First-principles data

TASK predicts that Sn on Zn's site with added H near the interface of amorphous Al2O3 on ZnO(11-20) (ZnO side of interface 1, d = 2.3 Å) (remark: one site in one model; one charge is only metastable; the same calculation in HSE06 missed its lab check) has a transition level above valence band of ZnO (+3/+2) of 2.26 eV.